CsEu(NH2)3 (C2/c): theory against experiment

Density
- calculated, r²SCAN: 3.64 g/cm³
- experiment: 3.68 g/cm³ (distorted perovskite, single crystal, direct density measurement)